Simulation summary

Calculations on trigonal MnNiS$_{2}$O$_{8}$ (P$\bar{3}$m1) with LDA+U yield a largest spin moment on one atom of 4.714 μB.

With PBEsol, we obtain for Fe substituting for Co in Sc3CoIn (P63/mmc) (1 in 6) a density of states within about 0.4 eV of the Fermi level of 0.873 states/eV per atom.

Calculations on hexagonal MgLaCu$_{2}$(10$\bar{1}$0) surface (P6$_{3}$/mmc) (thickness t = 7.9 Å) with r2SCAN yield a work function of 3.02 eV.

With WC, we obtain for the (110) surface of YSc4Hf (Amm2) (8.3 Å film) a work function of 3.19 eV.

With HSE06, we obtain for SrCaIn2Al2Te5Se3 (P1) an energy of mixing from SrCaIn2Al2Te8 and SrCaIn2Al2Se8 in the P422 structure of 16.20 meV/atom.

With HSE06, we obtain for a neutral Sr vacancy in tetragonal Sr$_{2}$CaZn$_{3}$Sn$_{4}$ (P$\bar{4}$m2) (30 atoms/cell) a density of states within about 0.4 eV of the Fermi level of 0.288 states/eV per atom.

With r2SCAN, we obtain for a vanadium atom occupying a Te lattice site in tetragonal Fr$_{4}$TeO$_{5}$ (I4) (1 in every 4 substituted) (remark: doubtful: the cell's symmetry or starting geometry may have kept it from a lower structure) a substitution energy of -3.52 eV.

Calculations on cubic Rb$_{2}$PtH$_{6}$(110) surface (Fm$\bar{3}$m) (thickness t = 6.0 Å) with sX-LDA yield an ionization energy of 5.81 eV.